Q: What does r²SCAN+SOC give for tetragonal Li2BaSiTe4 (I-42m, tetragonal)?
A: The average electron effective mass is 0.35 m_0.

Task: estimate the BLYP result for the trigonal Ga4NP2Sb (11-20) surface (P3m1, trigonal) (thickness t = 5.7 Å).
Answer: EA 3.93 eV

Q: What does DFT-PBEsol give for tetragonal ScTa4Fe5 (P4/mmm, tetragonal)?
A: The density of states N(E) averaged over approximately EF ± 0.2 eV is 0.729 states/eV per atom, the spin polarization around the Fermi energy is 67.26 %, the shear modulus (VRH average) is 79.38 GPa, the E_VRH is 211.2 GPa, the C11 is 344.3 GPa and the C12 is 142.8 GPa.

Q: What does r²SCAN+rVV10 give for cubic Hg2Zn2OF6 (Fd-3m, cubic)?
A: The calculated largest spacing between adjacent energy levels near the Fermi level is 1.309 eV and the calculated highest occupied to lowest unoccupied eigenvalue gap is 1.309 eV.